Computed values

* stannite Cu2ZnSiTe4 (space group I-42m): PET-OMAD-S (machine-learned potential) lowest zone-center optical phonon frequency (negative if imaginary) 50.63 cm^-1